crystal  space group  method  energy above the convex hull [meV per atom]  energy of cohesion [eV atom⁻¹]  ρ_calc [g cm⁻³]  formation enthalpy with spin-orbit coupling [eV atom⁻¹]
HfZrPd2Sn2  Pm  r2SCAN  0.0  5.28  9.38  -0.818